Computed values

Within mBEEF, barium silver copper antimonide (Ba$_{2}$AgCuSb$_{2}$) (P$\bar{6}$m2) (remark: doubtful: so small a gap may close between the k-points) is found to have a calculated band gap of 0.0 eV.
Within GW (G₀W₀@HSE06), aluminum gallium oxide (Al$_{3}$GaO$_{4}$) (P1) ([001] axis strained by +2.4%, remaining dimensions unchanged) is found to have a calculated smallest direct gap of 4.708 eV.
Within r²SCAN+D4, GaAlAsSb (P3m1) (under biaxial strain of -1.2% in the (0001) plane) is found to have a volume of 25 Å³/atom.
Within r2SCAN meta-GGA, indium gallium nitride (In$_{2}$GaN$_{3}$) (P$\bar{3}$m1) is found to have a volume of 12 Å³/atom.
MgPd5Al4 (P4/mmm) was studied in HSE06 hybrid DFT, where its calculated band gap equals 0.0 eV.
Within MS1, rhenium germanide (ReGe) (P2$_{1}$3) is found to have a volume of 14 Å³/atom.
InAlPAs (Cm) was studied in HSE06 hybrid DFT, where its volume equals 24 Å³/atom.
B4PAsSb2 (Amm2) (+0.75% biaxial strain in the (010) plane) was studied in DFT (PBEsol), where its volume equals 15 Å³/atom.
Ag$_{2}$CdGeSe$_{3}$S (Cm) was studied in DFT-LDA (remark: doubtful: it includes the strain energy of another functional's geometry), where its formation energy equals -0.2 eV/atom.
indium sulfide (InS$_{3}$) (P1) was studied in HLE17, where its hole mass (harmonic mean over directions) equals 2.093 m_e.
Within HSE06 hybrid DFT, Sc3ZrCu2 (P4/mmm) is found to have an elastic constant C33 of 124.9 GPa, an elastic constant C44 of 42.45 GPa, a Poisson's ratio (Hill average) of 0.288, a longitudinal speed of sound in a polycrystal of 5.197 km/s, a transverse speed of sound in a polycrystal of 2.836 km/s and an elastic Debye temperature of 349.1 K.
Within HSE06 hybrid DFT, magnesium mercury oxide (Mg$_{2}$HgO$_{3}$) (Cmcm) is found to have a density of states within about 0.4 eV of the Fermi level of 0.027 states/eV per atom.